crystal; symmetry; system; functional; remark; result
monoclinic Ba₃Sc₂Bi₄; C2/m; -0.75% equibiaxial strain in (100); GW (G0W0@PBE); -; calculated minimum direct band gap 1.142 eV
trigonal MgPb₃Sn₂S₆; P3m1; -1% equibiaxial strain in (0001); SevenNet-0 (machine-learned potential); -; cell volume per atom 24.5 A^3/atom
tetragonal NaCdPS₄; I4̄; -; TASK; doubtful; average electron effective mass 5.13 mₑ
tetragonal Fe₂Ni₉Ge; P4/mmm; -; HSE06; -; calculated energy gap 0.00 eV
triclinic C₅H₃BrN₂O₂; P1; at 4 gigapascals; r²SCAN+D3(BJ)-ATM+SOC; -; cell volume per atom 10.0 A^3/atom
cubic TaRuFeTl; F4̄3m; -; MACE-MPA-0 (machine-learned potential); -; "G_Hill 68.83 GPa; Hill Young's modulus EH 185.1 GPa; single-crystal elastic constant C11 260.1 GPa; single-crystal elastic constant C12 168.2 GPa; single-crystal elastic constant C44 90.25 GPa; Poisson's ratio νH in the Hill approximation 0.345"
HgSbAs; R3m; -; PBEsol+D3(BJ); -; "density of states within about 0.2 eV of the Fermi energy 0.246 states/eV per atom; average electron speed at the Fermi level 6.487 10⁵ m/s"
rhombohedral Li₂CaMgBr₆; R3; -; SevenNet-l3i5 (machine-learned potential); without LO-TO splitting; highest phonon wavenumber at q = 0 (without LO–TO splitting) 262 cm^-1
triclinic scandium thiophosphate (ScPS₄); P1̄; -; HSE06+D3(BJ); -; calculated minimum direct band gap 2.933 eV
trigonal MoW₂Se₃Te₃; P3m1; at 1 gigapascals; r²SCAN+rVV10; -; cell volume per atom 22.7 A^3/atom
BaCaCuZn4Ge3; P-4m2; -3% biaxial strain in the (001) plane; HSE06; -; "density of states within about 0.4 eV of the Fermi energy 0.242 states/eV per atom; energy difference ΔE with respect to the unstrained lattice 12.16 meV atom⁻¹; mean in-plane stress σ∥ (positive = tensile) -3.545 GPa"
TiGeO4; I41/amd; on the lattice of ZrGeO4; DD-r²SCANH; -; calculated minimum direct band gap 4.117 eV
hexagonal ditungsten trinitride; -; at 4.5 gigapascals; HSE06+D3(BJ); -; cell volume per atom 10.4 A^3/atom
tetragonal TeSe₂; P4₁2₁2; -; r2SCAN; -; "photon energy at which the absorption coefficient reaches 10 μm⁻¹ 1.278 eV; spectral reflectance at 589 nm 53.26 %; RI at 589 nm 4.962; absorption index k at 589 nm 2.631; RI at 193 nm 1.203; absorption index k at 193 nm 1.085"
trigonal GaBN₂; P3m1; ε_biax = +2% in the (0001) plane, all other strains zero; SCAN; -; "directionally averaged hole effective mass (harmonic mean) 0.625 mₑ; energy difference ΔE with respect to the unstrained lattice 11.34 meV atom⁻¹; mean in-plane stress σ∥ (positive = tensile) 10.37 GPa"
monoclinic CuPdSn₂S₆; Cm; -; optB88-vdW; -; calculated energy gap 0.00 eV
tetragonal TiPtAl₂; P4/mmm; -; PET-OMat-S (machine-learned potential); without LO-TO splitting; highest phonon wavenumber at q = 0 (without LO–TO splitting) 305 cm^-1
cubic GeSiO₃; Pm3̄m; -; rev-vdW-DF2+U; -; "photon energy at which the absorption coefficient reaches 10 μm⁻¹ 3.528 eV; spectral reflectance at 589 nm 22.73 %; RI at 589 nm 2.822; absorption index k at 589 nm 0.000; RI at 193 nm 1.945; absorption index k at 193 nm 1.736"
PtI3; P321; -; HSE06; -; density of states within about 0.4 eV of the Fermi energy 0.416 states/eV per atom
orthorhombic PNS₂Cl₆; Immm; -; HSE06+D3; -; average electron effective mass 1.93 mₑ
C16H16N2S4; P-1; -; r²SCAN+D3(BJ); -; cell volume per atom 10.6 A^3/atom
orthorhombic B₈P₆SbAs; Amm2; -1.2% [001] uniaxial strain; r2SCAN; -; "directionally averaged hole effective mass (harmonic mean) 0.275 mₑ; energy difference ΔE with respect to the unstrained lattice 1.745 meV atom⁻¹; uniaxial stress (tension positive) -3.583 GPa"
trigonal Ba₃Mg₄Zn₂Sb₆; P31m; -; r2SCAN; -; directionally averaged hole effective mass (harmonic mean) 0.211 mₑ
tetragonal LaPtPb₂Si; I4mm; -2.4% [110] uniaxial strain; PBEsol; -; cell volume per atom 23.9 A^3/atom